DFT results

According to r2SCAN+rVV10, AlMe2Cl adsorbed on aminated monoclinic HfO2(001), with 3.8 bridging NH2 and 3.8 bridging OH per nm² (not dissociated, surface concentration 0.95E14 cm-2) (remark: the surface is metastable, as it has a lower form) has a min. d(Cl–Hf), adsorbate Cl to surface Hf of 2.85 Å, a min. d(Al–O), adsorbate Al to surface O of 1.84 Å, a shortest H-bond distance r(H···Cl), surface N-H donor of 2.55 Å, a largest Δr(Al–Cl) upon adsorption of 0.166 Å and a largest Δr(Al–C) upon adsorption of 0.043 Å.